| compound | symmetry | system | functional | remark | result |
|---|---|---|---|---|---|
| Ge3Si3N8 | R3 | +1.5% uniaxial strain along [0001], other dimensions held | PBE | doubtful | hole eff. mass (directional harmonic avg.) 1.341 m_e; elastic strain energy 3.079 meV atom⁻¹ |
| CdZn3S2Te2 | Cmm2, orthorhombic | Cmm2 atomic arrangement | PET-MAD-S 1.6 (machine-learned potential) | - | volume 25.3 Å3/atom |
| Ga5Al3Se6S2 | P3m1, trigonal | +2% biaxial strain parallel to (0001) | PBE+D3(BJ) | - | ε⊥ (normal to the (0001) plane) -1.140 % |
| α-quartz germanium dioxide | - | [1-100] axis strained uniaxially by +1.5% | WC | - | me* 0.41 m_e |
| ZrSe2 (zirconium diselenide) | - | two-dimensional structure | PBEsol | without LO-TO splitting | highest optical phonon frequency at Γ 257 cm^-1 |
| NaBiS2 (sodium bismuth sulfide) | I4_1/amd, tetragonal | +2% biaxial strain parallel to (001) | r2SCAN | - | me* 0.16 m_e |
| ZrMoN2 | P-6m2 | +1% biaxial strain in the (10-10) plane | r2SCAN | - | volume 11.1 Å3/atom |
| Ga2PAs | Pmn2_1, orthorhombic | +2% biaxial strain parallel to (001) | GFN1-xTB (tight binding) | - | volume 23.6 Å3/atom |
| Ga2PSb | R3m | on the lattice of In2PSb | HSEsol | - | calculated band gap 0.00 eV |
| Hg5Se4Te | I-4m2, tetragonal | - | Stillinger-Weber (force field) | - | volume 29.2 Å3/atom |
| TiO2 (titanium dioxide) | P6_222, hexagonal | (10-10) in-plane biaxial strain of +2%, no out-of-plane cell relaxation | Buckingham (force field) | - | elastic strain energy 8.565 meV atom⁻¹; average in-plane stress (σxx + σyy)/2 (tensile > 0) 3.114 GPa |
| BeZnS2 | R3m, rhombohedral | +3% biaxial strain parallel to (0001) | GW (G₀W₀@PBE) | - | calculated direct band gap 4.554 eV |
| MgZnSe2 | P-4m2, tetragonal | (100) in-plane biaxial strain of +1%, no out-of-plane cell relaxation | PBEsol | - | hole eff. mass (directional harmonic avg.) 0.329 m_e |
| ZrTiSi4 | C2/m | +1% biaxial strain in the (010) plane, other dimensions held | PBEsol | - | mean density of states in a window of roughly ±0.4 eV centred on EF 0.297 states/eV per atom; elastic strain energy 2.904 meV atom⁻¹; average in-plane stress (σxx + σyy)/2 (tensile > 0) 3.013 GPa |
| Al2PAs | P3m1, trigonal | [0001] axis strained uniaxially by -3% | GFN1-xTB (tight binding) | - | elastic strain energy 7.566 meV atom⁻¹; σ (uniaxial, tension positive) -3.742 GPa |
| WNb2VO8 | Pm, monoclinic | - | PBEsol | - | unit-cell parameter a 4.817 Å; b 2.853 Å; c-axis length 9.638 Å; density 6.877 g/cc; average nearest-neighbor distance 1.969 Å; lattice parameter β (conventional cell) 90.73 deg |